Calculated properties

With HSE06@PBE, we obtain for trigonal Zn6S5Se (space group P3m1) (-1.5% biaxial strain parallel to (0001)) a computed band gap of 2.70 eV. With PBEsol, we obtain for B2 CoGa (space group Pm-3m) (-0.8% uniaxial strain along [111]) a computed band gap of 0.00 eV.